Simulation summary

aqueous cleavage of the Si-O bond of Si(OH)-O at a corner of the cage Si4O6, whose other corners bear H (a cluster model of SiO2) by HF, 3 further explicit waters, etchant at 1 mol/L, associative path / ωB97M-V/C-PCM//B3LYP-D4 (remark: this method missed its lab check; in ωB97M-V/SMD it lies below a neighboring minimum, so is no barrier from that side) / G(TS2) − G(separated reactants) for Si–O bond breaking with H transfer at 25 °C 27.5 kJ/mol
aqueous Si-N acid hydrolysis of Si(OH)3-NH2 (SiN cluster model) with H3O⁺, 4 further explicit waters, etchant at 1 mol/L, associative path / PBE0-D3(BJ)/SMD//B3LYP-D4 (remark: this method missed its lab check; in ωB97M-V/SMD it lies below a neighboring minimum, so is no barrier from that side) / Gibbs free energy of the second transition state (H transfer) relative to the separated reactants at 25 °C -13.5 kJ/mol
Si(NHSiH3)2F-NHSiH3 + N(CH3)4⁺/OH⁻ reaction in water (Si–N cleavage, silicon nitride cluster model), 3 further explicit waters, etchant at 1 mol/L, its parts already together, associative path / r2SCAN-D4/SMD//B3LYP-D4 (remark: this method missed its lab check; in ωB97M-V/SMD it lies below a neighboring minimum, so is no barrier from that side) / Gibbs free energy of the second transition state (H transfer) relative to the separated reactants at 25 °C 1.7 kJ/mol
the aqueous oxidation of the Si-Si bond of SiHF-Si on an edge of a ten-atom cage cut from silicon and capped with H, as on a (100) face (a cluster model of silicon) by peracetic acid, 3 further explicit waters, etchant at 1 mol/L, multistep oxidation / r2SCAN-D4/SMD//B3LYP-D4 (remark: this method missed its lab check; a structure keeps a stray imaginary mode) / G(TS2) − G(separated reactants) at 25 °C (TS2: Si–O formation, Si–Si and O–O cleavage, 2 H transfers) 27.9 kJ/mol
Ge–Ge scission by HCl in aqueous media (germanium modeled as the Ge(GeH3)(OH)2–GeH3 cluster), 3 further explicit waters, etchant at 1 mol/L, its parts already together, direct path with no adduct / ωB97M-V/C-PCM//B3LYP-D4 (remark: this method missed its lab check; in ωB97M-V/SMD it lies below a neighboring minimum, so is no barrier from that side) / ΔG‡ of TS2 (2 H transfers) measured from the separated reactants at 25 °C 120.8 kJ/mol
HF-mediated Si–N bond cleavage in the Si(NH2)2(OH)-NHSiH3 cluster model of SiN_x in water, 3 further explicit waters, etchant at 1 mol/L, associative path / DLPNO-CCSD(T)/CBS//B3LYP-D4 plus ωB97M-V/SMD solvation (remark: this method missed its lab check; in ωB97M-V/SMD it lies below a neighboring minimum, so is no barrier from that side) / Gibbs free energy of the second transition state (H transfer) relative to the separated reactants at 25 °C -3.7 kJ/mol / free energy of the fifth transition state (hydrogen transfer) with respect to the isolated reactants at 25 °C -16.0 kJ/mol / Gibbs energy of the seventh transition state relative to the separated reactants (Si-N breaks, 25 °C) -9.5 kJ/mol
aqueous cleavage of the Si-Si bond of Si(BH3⁻)(SiH3)(OH)-SiH3 (a cluster model of silicon with boron) by OH⁻, 3 further explicit waters, etchant at 1 mol/L, associative path / ωB97M-V/SMD//B3LYP-D4 (remark: this method missed its lab check; in ωB97M-V/SMD it lies below a neighboring minimum, so is no barrier from that side; continuum solvation is poor at so high a charge) / free energy of the Si–Si cleavage transition state TS2 at 25 °C relative to the reactants at infinite separation 58.8 kJ/mol
Si(OH)3–NHCH3 + H2O (aqueous Si–N cleavage assisted by H3PO4, SiCN cluster model), 3 further explicit waters, etchant at 1 mol/L, associative path / PBE0-D3(BJ)/SMD//B3LYP-D4 (remark: this method missed its lab check; in ωB97M-V/SMD it lies below a neighboring minimum, so is no barrier from that side) / Gibbs free energy of the second transition state (H transfer) relative to the separated reactants at 25 °C -17.6 kJ/mol